DFT results

When a Si_{Se} center in SiSe₂ (I4/mcm) is calculated with r²SCAN+rVV10 with HSE06 band edges (remark: further charges may be stable), the zero-phonon line (ZPL) for hole capture at q = -1 is 1.58 eV, the lattice relaxation energy for hole capture by the -1 charge state is 0.22 eV, the avg. phonon energy (h⁺ capture at q = -1) is 47 meV, the classical barrier height E_b for nonradiative h⁺ capture at q = -1 is 2.11 eV, the E_em (radiative h⁺ capture, initial charge -1) is 1.36 eV and the spectral width of the emission at T = 300 K (h⁺ capture, initial q = -1) is 0.28 eV.
When a V_{Ga} center in BaSr₂GaO₄F (I4/mcm) is calculated with r²SCAN with HSE06 band edges, the zero-phonon energy for electron capture at a centre of charge -2 is 3.07 eV, the d_FC (electron capture, initial charge state -2) is 1.12 eV, the mean phonon energy ħω for electron capture at q = -2 is 44 meV, the Huang–Rhys factor (lower bound) for electron capture in the -2 charge state is 25.5, the classical nonradiative multiphonon (NMP) barrier for electron capture in charge state -2 is 0.85 eV and the luminescence band maximum for radiative capture of an electron by the defect with charge -2 is 1.95 eV.
We ran r²SCAN with HSE06 band edges on a P_{S} center in KTaS₅ (P2₁/c) (4e site (0.45, 0.08, 0.05)) and found that its zero-phonon energy for electron capture at a centre of charge 0 is 1.42 eV, its d_FC (electron capture, initial charge state 0) is 0.69 eV, its mean phonon energy ħω for electron capture at q = 0 is 22 meV, its Huang–Rhys factor (lower bound) for electron capture in the 0 charge state is 31.9, its classical nonradiative multiphonon (NMP) barrier for electron capture in charge state 0 is 0.19 eV and its luminescence band maximum for radiative capture of an electron by the defect with charge 0 is 0.73 eV.
When Al on Si's site in beta-Si3N4 (P63/m) is calculated with DD-RSH-CAM (remark: further charges may be stable), the zero-phonon energy for electron capture at a centre of charge 0 is 5.50 eV, the d_FC (electron capture, initial charge state 0) is 1.05 eV, the mean phonon energy ħω for electron capture at q = 0 is 87 meV, the Huang–Rhys factor (lower bound) for electron capture in the 0 charge state is 12.0, the classical nonradiative multiphonon (NMP) barrier for electron capture in charge state 0 is 4.75 eV and the luminescence band maximum for radiative capture of an electron by the defect with charge 0 is 4.46 eV.
We ran r²SCAN with HSE06 band edges on an Yᵢ center in YBS₃O₁₂ (C2/c) and found that its zero-phonon line (ZPL) for hole capture at q = -3 is 6.92 eV, its lattice relaxation energy for hole capture by the -3 charge state is 3.82 eV, its avg. phonon energy (h⁺ capture at q = -3) is 24 meV, its lower bound to the Huang-Rhys S factor for hole capture at a centre in charge state -3 is 160.2, its classical barrier height E_b for nonradiative h⁺ capture at q = -3 is 0.63 eV and its E_em (radiative h⁺ capture, initial charge -3) is 3.10 eV.
We ran r²SCAN+rVV10 with HSE06 band edges on a S_{Cd} center in HgCd₂S₃ (Cmc2₁) (remark: further charges may be stable) and found that its zero-phonon energy for electron capture at a centre of charge +1 is 0.92 eV, its d_FC (electron capture, initial charge state +1) is 0.44 eV, its mean phonon energy ħω for electron capture at q = +1 is 20 meV, its classical nonradiative multiphonon (NMP) barrier for electron capture in charge state +1 is 0.13 eV, its luminescence band maximum for radiative capture of an electron by the defect with charge +1 is 0.48 eV and its photoluminescence linewidth at 300 K for recombination of a conduction-band electron with the defect in charge state +1 is 0.36 eV.
When a Se_{Bi} center in tetradymite-type Bi₂Te₂Se is calculated with r²SCAN+rVV10 with HSE06 band edges, the zero-phonon energy for electron capture at a centre of charge +1 is 0.42 eV, the d_FC (electron capture, initial charge state +1) is 0.49 eV, the mean phonon energy ħω for electron capture at q = +1 is 7 meV, the Huang–Rhys factor (lower bound) for electron capture in the +1 charge state is 69.3 and the classical nonradiative multiphonon (NMP) barrier for electron capture in charge state +1 is 0.00 eV.
When a Li_{Ca} center in baghdadite (Ca₃ZrSi₂O₉) (4e site (0.36, 0.08, 0.39)) is calculated with r²SCAN with HSE06 band edges (remark: further charges may be stable), the zero-phonon energy for electron capture at a centre of charge 0 is 4.87 eV, the d_FC (electron capture, initial charge state 0) is 1.28 eV, the mean phonon energy ħω for electron capture at q = 0 is 73 meV, the Huang–Rhys factor (lower bound) for electron capture in the 0 charge state is 17.6, the classical nonradiative multiphonon (NMP) barrier for electron capture in charge state 0 is 2.53 eV and the luminescence band maximum for radiative capture of an electron by the defect with charge 0 is 3.59 eV.